formula & symmetry & system & theory & remark & result \\
\hline
C & Fd-3m, no. 227 & magnesium-beryllium pair (Mg$_{C}$–Be$_{C}$), charge 0, spin 1, about C3v symmetry, nucleus: Be with 6 C at 1.63 to 1.89 Å and 1 Mg at 1.90 Å, part of the defect, 3.47 Å from the atom with the most spin & DD-PBE0 on HSE06 geometries & - & isotropic ⁹Be hyperfine coupling a 0.55 MHz; axial ⁹Be hyperfine coupling b (A∥ = a + 2b) -0.11 MHz; quadrupole coupling eQVzz/h of ⁹Be 1.89 MHz; net spin on the atom (in its Voronoi cell) 0.005 electrons \\
4H-SiC & - & gallium-beryllium pair (Ga$_{Si}$–Be$_{Si}$), 4H polytype, charge 0, spin 1/2, on the hexagonal site of Si and the hexagonal site of Si, about C1 symmetry, nucleus: Be with 3 C at 1.78 to 1.89 Å, part of the defect, 1.89 Å from the atom with the most spin & PBEsol on HSE06 geometries & not fully relaxed; probably depends on the cell's size & isotropic ⁹Be hyperfine coupling a 0.55 MHz; axial ⁹Be hyperfine coupling b (A∥ = a + 2b) -0.61 MHz; quadrupole coupling eQVzz/h of ⁹Be 1.22 MHz; net spin on the atom (in its Voronoi cell) 0.022 electrons \\
zincblende BN & - & magnesium-beryllium pair (Mg$_{B}$–Be$_{B}$), charge -1, spin 1/2, about Cs symmetry, nucleus: Be with 4 N at 1.64 to 1.67 Å, part of the defect, 1.64 Å from the atom with the most spin & HSE06 hybrid DFT & - & isotropic ⁹Be hyperfine coupling a 5.08 MHz; axial ⁹Be hyperfine coupling b (A∥ = a + 2b) -1.00 MHz; quadrupole coupling eQVzz/h of ⁹Be 0.62 MHz; field-gradient asymmetry η 0.12; net spin on the atom (in its Voronoi cell) 0.002 electrons; net s spin on the atom (in its PAW sphere) -0.004 electrons \\